crystal & symmetry & case & functional & remark & result \\
\hline
an isolated pair of neutral Rb and Cs atoms & - & lowest electronic state found, spin-unrestricted & scalar-relativistic ωB97M-V & unlike r2SCAN's & N↑ − N↓ at 1.3 Å separation 2; N↑ − N↓ at 1.5 Å separation 0.00 \\
two-quintuple-layer α-In2Se3 slab with stacking sequence AcBbA-BcCaB and both tetrahedral sides adjoining the van der Waals gap & - & under a vertical pressure of 0.5 GPa, sites lettered from the bottom, anions in capitals & rev-vdW-DF2 with spin-orbit coupling & not checked against measurements; a layer's own planes slip at some shifts, so it may keep its form only by symmetry & valence-band maximum (VBM) at Γ vs. vacuum above the slab -6.437 eV; fraction of the VBM probability density in layer 1 from the bottom 1 %; fraction of the VBM probability density in layer 2 from the bottom 99 %; CBM energy at the Γ point referenced to the top-surface vacuum level -6.010 eV; CBM weight on layer 1 from the bottom 48 %; CBM weight on layer 2 from the bottom 52 % \\
amorphous HfO2 with 6.7 OH per nm² & - & reaction OH* + EtOH → OEt* + H2O (EtOH = ethanol), 1.19 nm² cell & r2SCAN+rVV10 & not checked against measurements; one patch of a glass that a learned potential made & adsorbed-product state energy with respect to the isolated reactants -1.04 eV; overall reaction energy, separated reactants to separated products -0.07 eV; desorption energy of the gaseous by-product 0.97 eV \\
low-density non-crystalline InGaZnO4 (mass density 5.24 g/cm³) & - & O atom (of a hydroxyl; neighbours Ga at 1.95 Å (which has 5 O), In at 2.28 Å (6 O); H at 0.964 Å; 0.96 Å from the defect) at interstitial H (charge -1; as a hydroxyl; nearest metals Ga at 2.4 Å, Zn at 2.8 Å, In at 2.9 Å, Ga at 3.0 Å and Ga at 3.2 Å) & DFT-r2SCAN & not checked against measurements; a learned potential made the glass; it may ionize in a larger cell; metals trap two of the electrons, and in HSE06 such forms are almost never as stable as charge +1; includes a lasting rearrangement of the glass; without the cell's charged background, about 0.2 eV higher per unit of positive charge; with the core hole its sign may differ & initial-state ΔBE(O 1s) vs. the O mean in the defect-free film 0.44 eV; O 1s binding energy shift without final-state effects, relative to the same atom in the absence of the defect 0.57 eV \\
amorphous Si3N4 with 4.3 NH2 and 4.3 NH per nm² & - & methoxo(methyl)bis(methylcyclopentadienyl)hafnium adsorbed on a full inhibitor layer of acetic acid (bound by AcOH + NH2* → C2H3O2* + NH3; 4.3 per nm²), less one molecule per cell,, 1.16 nm² cell & transition-state theory on ωB97M-V//r2SCAN+rVV10 & not checked against measurements; one patch of a glass that a learned potential made; the slab has a lower form; with estimated vibrations & Arrhenius activation energy Ea,des for desorption of the intact molecule, T = 250 °C 1.10 eV; log10 of the rate coefficient for molecular desorption in s⁻¹ at 150 °C 5.6; log10 of the rate coefficient for molecular desorption in s⁻¹ at 250 °C 8.1; log10 of the rate coefficient for molecular desorption in s⁻¹ at 350 °C 9.8 \\
gas-phase reaction AlH2(CH3CH(CH3)O) → AlH2(CH3) + CH3CHO & - & - & CCSD(T)//PBE0-D3(BJ) & the same calculation in ωB97M-V missed its lab check on main-group barriers; the saddle lies below the separated products & enthalpy barrier at 298 K for one step 166.2 kJ mol⁻¹ \\
gas-phase dissociative electron attachment e⁻ + IrCp(CO)(PF3) → IrCp(PF3)⁻ + CO & - & - & ωB97M-V//ωB97X-D3(BJ) & not checked against measurements & thermodynamic threshold energy at 0 K 1.15 eV \\
gas-phase dissociation Ta(NtBu)H → TaH + NtBu & - & - & CCSD(T)//ωB97X-D3(BJ) & not checked against measurements; a ground state's spin is unsure; lacks the spin-orbit correction & D_0 6.28 eV \\
MgO & Fm-3m & recoiling O atom, bonded to 6 Mg, 184-atom cell at 0 K, kicked about 3° off [110], 44° from pointing at a bonded neighbour, on a line that passes 0.2 Å from the O atom 3.0 Å ahead, one trajectory after a recoil of 20.6 eV & DFT-r2SCAN & not checked against measurements & trajectory maximum of E_pot − E_pot(perfect crystal) 16.39 eV \\
the aqueous cleavage of the Si-O bond of Si(OSiH3)3-OH (a cluster model of SiO2) by H2SO4 & - & 3 further explicit waters, etchant at 1 mol/L, its parts already together, associative path & ωB97M-V/SMD//B3LYP-D4 & this method missed its lab check & gas-phase electronic energy term in the Gibbs free energy barrier ΔG‡ at 25 °C -65.9 kJ mol⁻¹; implicit-solvent correction to the activation free energy at 25 °C 65.5 kJ mol⁻¹; ΔZPE‡ at 25 °C 9.4 kJ mol⁻¹; thermal enthalpy part of the Gibbs energy barrier at 25 °C -2.3 kJ mol⁻¹; ΔG‡ − ΔH‡ at 25 °C (entropic term, −TΔS‡) 66.9 kJ mol⁻¹ \\
O2/HfSi(210) (Si termination, lattice parameters b < c < a) & - & - & detailed balance with unit sticking on optB88-vdW//rev-vdW-DF2 & the same calculation in rev-vdW-DF2 missed its lab check on binding energies; some starts fell apart, so it may be short-lived & log10(k_des/s⁻¹) at 200 °C -14.9; log10(k_des/s⁻¹) at 300 °C -9.5; log10(k_des/s⁻¹) at 400 °C -5.8 \\
gaseous CoH2Cl⁺ & - & rearranged, cation of: chlorodihydridocobalt & ωB97M-V//ωB97X-D3(BJ) & - & lowest-energy spin multiplicity 4 \\